Computed values

HF-covered hydroxylated anatase TiO<sub>2</sub>(001) (terminal OH density 4.7 nm⁻², HF coverage 6.2 nm⁻²), removal of one surface atom as TiF4(g), 1.28 nm² cell
functional: rev-vdW-DF2//r2SCAN+rVV10
remark: not checked against measurements; a rebuilt layer, which a real surface needn't reach; an upper bound
lowest removal energy found among the sites, with any ligands supplied by the surface: 3.05 eV

the reaction AlH2(Me-amd)* → AlH2* + Me-amd* on Al-terminated θ-CuAl2(001), Me-amd: N,N'-dimethylacetamidinate
functional: optB88-vdW//rev-vdW-DF2
remark: this method puts whole depositions too far uphill
reaction energy with each species adsorbed separately: 0.11 eV

wurtzite ZnO with Li on 8.33% of the cation sites and B on 8.33% of the cation sites, stress-free, one quasi-random Zn40Li4B4O48 cell
functional: PBEsol
remark: not checked against measurements
longitudinal wave velocity along the c axis at constant electric displacement: 6.24 km s⁻¹

the aqueous conversion of [Sb(C6H6O7)(OH)] (distorted seesaw, singlet, ligand bound by 1 alcohol O and 2 carboxyl O, protonated at carboxyl O ×2) to [Sb(C6H5O7)(H2O)] (seesaw, singlet, ligand bound by 1 alcohol O and 2 carboxyl O, protonated at carboxyl O), balanced by liquid water; ligand, in any protonation state: citrate
functional: PBE0-D3(BJ)/SMD//B3LYP-D4 with no outer waters
remark: not checked against measurements
ΔG⦵ at 25 °C: 5.4 kJ/mol

slab model of the antipolar orthorhombic Pbca Hf<sub>0.5</sub>Zr<sub>0.5</sub>O<sub>2</sub> (210) surface (free-standing, 5 cation layers), indexed on a 10.0 × 5.2 × 5.1 Å cell, Hf and Zr in alternate planes, bare
functional: r2SCAN+rVV10
remark: the same calculation in HSE06 missed its lab check; the k-mesh can miss a band edge
IE from the bulk valence band edge (higher-E<sub>vac</sub> face): 6.49 eV
ionization energy from the bulk VBM at the surface with the lower vacuum level: 6.29 eV

Zn-Nb codoped zincblende GaN with 16.7% and 8.33% of the cations replaced, respectively, stress-free, one quasi-random Ga36Zn8Nb4N48 cell
functional: r2SCAN+rVV10
ECN of N: 3.9
average bond distance of N to its bonded neighbors: 1.957 angstrom

gas-phase dissociative ionization e⁻ + ZrCp(NH2)2 → ZrCp(NH2)⁺ + NH2 + 2 e⁻
functional: ωB97M-V//ωB97X-D3(BJ)
remark: not checked against measurements
thermochemical threshold at 0 K: 10.01 eV

cleavage of free BHBr<sub>2</sub>⁺ into BHBr and Br with the charge retained on the Br fragment
functional: ωB97M-V//ωB97X-D3(BJ)
remark: not checked against measurements
ΔE of dissociation at 0 K: 5.60 eV